Calculated properties

Task: estimate the r²SCAN+rVV10 result for the etch step *Ga + *NH + HF(g) + NH3(g) → *Ga-F + *NH-H + NH3(g) (HF splitting its H-F bond over Ga and NH, with NH3 as the proton's relay) on (10-10)-oriented GaN with one Ga–NH2 bond per surface Ga and one N–H bond per surface N (0.99 nm² surface cell) (remark: not checked against measurements; a barrierless path may exist; a higher saddle may lie on the way; other bonds change too; the saddle covers only a later part of the step; the saddle covers only part of the step).
Answer: reverse activation barrier measured from an intermediate state 0.67 eV

Q: What does r²SCAN+rVV10 give for a C atom (in C13H17HfO; bonded to 3 H and C; one of 2 alike) of reacted Hf(MeCp)2Me(OMe) (split into C13H17HfO (on O) and CH3 (on Cu)) on bare Cu2O(111) (coverage 0.81 per nm²) (remark: another termination may be more stable; the surface is metastable, as it has a lower form; includes a rearrangement of the slab; other products may be lower)?
A: The C–H bond length is 1.09 Å, the r(C-C) is 1.49 Å and the height z (z = 0 at the top heavy atom of the adsorbate-free surface) is 2.6 Å.

Q: What does PBEsol on r²SCAN+rVV10 geometries give for a vacuum-separated Hf0.5Zr0.5O2 (101) slab containing 6 cation planes and constructed from the tetragonal structure (space group P42/nmc) (Miller indices for a 3.6 × 3.6 × 5.2 Å cell, alternating Hf and Zr planes, unpassivated, 2 Lu_Hf + 1 V_O per 45 Å² cell, dopants in the subsurface cation layer) (remark: not checked against measurements)?
A: The lutetium dissolution energy (bixbyite Lu2O3 in, monoclinic HfO2 out) is -0.601 eV per Lu and the change in vacuum-level offset upon doping (face nearer the dopants minus far face) is -0.94 eV.

Task: estimate the r²SCAN+rVV10 result for the band of the O-H stretch of hydrogen-bonded OH bonded to Si (one mode per cell) at the reacting site before the step O-H* + O-Ru(EtCp)* → (O)2Ru* + EtCpH (earlier: Ru(EtCp)(dmpd) binds at O-H and loses dmpd as Hdmpd; dmpd = 2,4-dimethylpentadienyl) on SiO2 (amorphous, surface OH: 4.1 nm⁻²) (cell area 1.5 nm²) (remark: one small patch, and a learned potential made the glass).
Answer: mean internuclear distance r of the bonds taking part in the stretch 1.014 Å, Cartesian IFC between the bonded atoms in the bond direction 27.9 eV/Å² and hydrogen-bonded H···O separation 1.50 Å

Q: What does LAK on r²SCAN geometries give for an O vacancy with one H 2.4 Å away (charge 0; as H on metal; the missing O was bonded to 2 In and 1 Zn; the metals nearest to the vacant site are In at 1.9 Å, In at 2.3 Å, Zn at 2.4 Å, In at 3.2 Å and Zn at 3.3 Å) in amorphous InGaZnO4 with a low mass density of 5.53 g cm⁻³ (remark: not checked against measurements; a learned potential made the glass; this form is never the stable one in HSE06)?
A: The rms width of the whole ESR spectrum from In, Ga and H hyperfine coupling is 496.3 mT, the square root of the second central moment of the full EPR spectrum due to In, Ga and H hyperfine interactions without the nucleus contributing most is 27.1 mT and the spin participation ratio (as a fraction of a cell of about 170 atoms) is 0.029.

Task: estimate the ωB97M-V//ωB97X-D3(BJ) result for the gas-phase electron-impact dissociative ionization e + GaCl2(NiPr2) → GaCl2⁺ + NiPr2 + 2e (remark: not checked against measurements).
Answer: thermodynamic threshold energy at 0 K 11.26 eV

Task: estimate the PBEsol on HSE06 geometries result for Nb on Zr's site next to interstitial H in monoclinic ZrO2 (P21/c) (charge +1, spin 1/2, about C1 symmetry, nucleus: Nb with 7 O at 2.05 to 2.21 Å and 1 H at 2.34 Å, part of the defect and with the most spin) (remark: not checked against measurements).
Answer: ⁹³Nb NQCC -72.0 MHz

Q: What does G0W0@ωB97X-D3(BJ)//ωB97X-D3(BJ) give for gaseous BCl3(thf) (name: trichloro(tetrahydrofuran)boron) (remark: not checked against measurements)?
A: The binding energy of occupied level 16 counted down from the HOMO, degenerate levels counted once is 21.1 eV, the binding energy of occupied level 17 counted down from the HOMO, degenerate levels counted once is 21.4 eV, the binding energy of occupied level 18 counted down from the HOMO, degenerate levels counted once is 24.3 eV, the binding energy of occupied level 19 counted down from the HOMO, degenerate levels counted once is 24.4 eV, the binding energy of occupied level 20 counted down from the HOMO, degenerate levels counted once is 25.0 eV and the binding energy of occupied level 21 counted down from the HOMO, degenerate levels counted once is 25.6 eV.

Q: What does r2SCAN meta-GGA give for an O atom (neighbours Zn at 1.97 Å (which has 4 O), Ga at 1.99 Å (4 O), Zn at 2.02 Å (4 O), Zn at 2.03 Å (4 O); 3.78 Å from the defect) at an O vacancy with one H 4.0 Å away (charge -1; as H on metal; the missing O was bonded to 1 Ga and 2 Zn; the metals nearest to the vacant site are Zn at 1.4 Å, Zn at 1.7 Å, Ga at 2.1 Å, Ga at 3.1 Å and Zn at 3.2 Å) in non-crystalline Ga-Zn oxide of metal composition Ga:Zn = 1:2 (remark: not checked against measurements; a learned potential made the glass; metals trap two of the electrons, and in HSE06 such forms are almost never as stable as charge +1; without the cell's charged background, about 0.2 eV higher per unit of positive charge; with the core hole its sign may differ)?
A: The O 1s BE shift (initial state only) vs. mean O BE of the defect-free film is 0.04 eV and the initial-state O 1s core-level binding energy shift relative to the same atom in the defect-free structure is 0.34 eV.

Q: What does r²SCAN-D4//ωB97X-D3(BJ) give for the gas-phase dissociative electron attachment e⁻ + Sn(Me-amd)2 → Sn(Me-amd) + Me-amd⁻ (Me-amd: N,N'-dimethylacetamidinato) (remark: not checked against measurements)?
A: The thermodynamic threshold energy at 0 K is 1.35 eV.

Q: What does rev-vdW-DF2 on r²SCAN+rVV10 geometries give for the reaction Al-O + H2 → Al-H + H-O of one molecule with one Al-O bond in a-Al3O3N (one representative bond, length 1.79 Å, reacting Al center with 2 O and 2 N neighbors, departing O with 3 Al at 119° and 139° relative to the bond) (remark: not checked against measurements; a learned potential made the glass; the search is unsure in glasses with a metal)?
A: The initial-state energy (molecule next to the bond) referenced to the free gas and the bare glass is 1.18 eV.

Q: What does harmonic transition-state theory on rev-vdW-DF2 give for Rh(100): cyclo[CCCH2CHCCHCHCH]* → cyclo[CCCHCHCCHCHCH]* + H* (remark: this method missed its lab check on barriers)?
A: The log10 of the rate constant of the forward reaction in s⁻¹ at 200 °C is 4.4, the log10 of the rate constant of the forward reaction in s⁻¹ at 300 °C is 6.0, the log10 of the rate constant of the forward reaction in s⁻¹ at 400 °C is 7.1 and the log10(k_rev/s⁻¹) at 300 °C, per site at unit coverages is 5.5.

Q: What does dielectric-dependent range-separated hybrid r²SCAN give for Cl on N's site beside Cl on N's site in free-standing monolayer h-BN (remark: the conduction band edge is a weakly bound state; such values missed their lab check)?
A: The E_c − ε(+1/0) is 6.54 eV.

Q: What does HSE06 on r²SCAN geometries give for a Ga atom (bonded to 5 O at 1.85 to 2.05 Å) in amorphous In-Ga-Zn-O (In:Ga:Zn = 1:2:1) (defect-free quenched configuration #5) (remark: such values missed their lab check; a learned potential made the glass)?
A: The ⁷¹Ga quadrupole coupling C_Q (eQV_zz/h) is -22.3 MHz.

Task: estimate the LAK on r²SCAN geometries result for a Zn atom (bonded to 3 O and 1 H; to 4 O without the defect; 1.73 Å from the defect) at an O vacancy holding two H (charge 0; as two H on metals; the missing O was bonded to 2 Ga and 1 Zn; nearest metals Ga at 1.7 Å, Ga at 1.9 Å, Zn at 2.0 Å, Ga at 3.0 Å and Ga at 3.2 Å) in amorphous Ga-Zn oxide (Ga:Zn = 5:1) (remark: such values missed their lab check; a learned potential made the glass).
Answer: ⁶⁷Zn quadrupolar coupling constant C_Q 24.6 MHz

Q: What does HSE06 on r²SCAN+rVV10 geometries give for a bilayer of GaSe-type GaInS2 (S-Ga-In-S from the bottom) on SnS2 in AbC BaaB stacking (sites lettered from the bottom, anions in capitals, strained to a common lattice) (remark: not checked against measurements)?
A: The calculated band gap is 1.65 eV.

Task: estimate the rev-vdW-DF2//r²SCAN+rVV10 result for the reaction Sn* + 4 F* + H(Me2amd)(g) → Sn vacancy + SnF3(Me2amd)(g) + HF(g) (Me2amd = N,N'-dimethylacetamidinate) at a top Sn atom (originally bonded to 5 O and 1 F) on SnO2(110) (rutile, fluorinated, F coverage 9.3 nm⁻²) (1.29 nm² surface cell) (remark: r2SCAN+rVV10 missed its lab check on which materials etch; sensitive to the slab's thickness).
Answer: overall reaction energy per removed atom 4.06 eV

Task: estimate the r²SCAN+rVV10 result for the reaction NMe2* → MeN=CH2* + H* (ligand's decomposition on a metal; following HNMe2 → NMe2* + H) on bare Cu(111) surface (0.88 nm² surface cell) (remark: not checked against measurements).
Answer: reaction energy 0.17 eV

Q: What does LAK on r²SCAN geometries give for an O atom (bonded to 1 In and 2 Ga; 2.51 Å from the defect) at an O vacancy (charge +2; the missing O was bonded to 1 In and 2 Ga; nearest metals Ga at 1.7 Å, Ga at 2.0 Å, In at 2.5 Å, Ga at 3.0 Å and Ga at 3.0 Å) in non-crystalline In-Ga oxide of metal composition In:Ga = 1:2 (remark: such values missed their lab check; a learned potential made the glass)?
A: The nuclear quadrupole coupling constant C_Q of ¹⁷O is 4.51 MHz.

Task: estimate the r²SCAN on HSE06 geometries result for N on O's site next to W on Hf's site in HfZrO4 (Pc) (polar orthorhombic phase, Hf and Zr in alternate (001) planes, charge -1, spin 1, on the O site with 2 Hf and 2 Zr at a mean 2.19 Å, about C1 symmetry, nucleus: Zr with 6 O at 2.11 to 2.33 Å and 1 N at 2.18 Å, 3.35 Å from the atom with the most spin) (remark: hardly checked against measurements for such a metal; the isotropic part lacks core polarization; in a test radical the isotropic part was over 25% off the all-electron value).
Answer: axial hyperfine parameter b of ⁹¹Zr (defined by A∥ = a + 2b) -0.64 MHz

Q: What does HSE06 at r²SCAN's lattice give for a Ga atom occupying an Al lattice site complexed with a N atom occupying an O lattice site in alpha-Al2O3 (charge +3, C1 symmetry, local vibrational mode: the only one) (remark: its lab check passed, but had no case like this; may lie within the host's longitudinal optical band)?
A: The ν_harm is 965 cm^-1.

Q: What does optB88-vdW//rev-vdW-DF2 give for Al(hfac)Cl adsorbed on Al/Cu-terminated θ-CuAl2(101) (hfac: hexafluoroacetylacetonate) (remark: the same calculation in rev-vdW-DF2 missed its lab check)?
A: The E_f relative to solid Al and gas-phase HCl, H2O, CH4, HF and H2 molecules is 4.48 eV.

Task: estimate the r²SCAN with HSE06 band edges result for Ge on Se's site in MgZn3Se4 (P-43m) (an ordered alloy) (remark: a charge may not be stable; the host's gap may be too narrow).
Answer: ε(−1/−2) − E_v 2.58 eV and E_c − ε(−1/−2) 0.06 eV

Task: estimate the r2SCAN meta-GGA result for an Au atom occupying a Ga lattice site in β-Ga2O3 (C2/m) (uncharged, at the octahedral gallium position).
Answer: distance of the gold atom from its nominal lattice position 0.05 Å